PBE0 run on monoclinic HfO₂, Sc_Hf-Y_Hf complex finished: binding energy (positive if bound) for Sc_Hf× + Y_Hf× → (Sc_Hf–Y_Hf)× = 1.13 eV, binding energy (positive if bound) for Sc_Hf′ + Y_Hf′ → (Sc_Hf–Y_Hf)′′ = -0.17 eV